Calculated properties

Q: What does HISS give for Se on O's site in monoclinic ZrO2 in P21/c (on the O site with 3 Zr neighbours at a mean 2.09 Å, net spin 0 μB at charge +8 and 1 μB at charge +7) (remark: it has rearranged away from the named sites; one charge is never the lowest (negative U); an unsure charge correction; one vibration describes it poorly; the host also self-traps holes; such barriers missed their lab check, and real ones can be far lower)?
A: The classical hole trapping barrier from configuration-coordinate potential energy curves, defect charge +7 before capture is 0.04 eV and the hole capture barrier from Marcus theory (initial charge state +7) is 0.03 eV.

Task: estimate the HISS result for Os on In's site in bixbyite In2O3 in Ia-3 (on the In site with 6 O neighbours at a mean 2.19 Å, net spin 2 μB at charge +3 and 3 μB at charge +2, in a metastable form at charge +2) (remark: the host also self-traps holes; such barriers missed their lab check, and real ones can be far lower).
Answer: classical hole trapping barrier from configuration-coordinate potential energy curves, defect charge +2 before capture 0.00 eV and hole capture barrier from Marcus theory (initial charge state +2) 0.00 eV

Task: estimate the DFT (r2SCAN) result for Ge on Si's site next to P on Si's site in beta-Si3N4 in P63/m (net spin 1 μB at charge -2 and 0 μB at charge -3) (remark: it has rearranged away from the named sites; one charge is never the lowest (negative U); the pair isn't bound at some charges; such barriers missed their lab check, and real ones can be far lower).
Answer: classical barrier for electron capture at charge state -2 (configuration-coordinate diagram) 0.03 eV, Marcus electron-capture barrier, q = -2 0.02 eV and hole capture barrier from Marcus theory (initial charge state -3) 1.49 eV

Q: What does hybrid DFT (HSE06) give for a Co substitutional on Mg (Co(Mg)) in MgO (M_tot = 3 μ_B at q = 0, M_tot = 2 μ_B at q = -1) (remark: such barriers missed their lab check, and real ones can be far lower)?
A: The classical barrier for electron capture at charge state 0 (configuration-coordinate diagram) is 0.01 eV and the Marcus electron-capture barrier, q = 0 is 0.01 eV.